Calculated properties

When Ta2VN3 (P-6) (-1.5% biaxial strain in the (0001) plane) is calculated with LDA, the lattice constant a is 4.981 Å, the lattice constant c is 2.821 Å, the density is 12.46 g/cm³, the mean distance to the nearest neighbour is 2.021 Å, the shortest distance from V to its first shell of neighbours is 2.045 Å and the longest distance from V to its first shell of neighbours is 2.045 Å.